First-principles data

DFT-HSE06 predicts that ordered In₂Al₁.₅Ga₀.₅NAs₃ in Cm has a calculated E_g of 0.00 eV.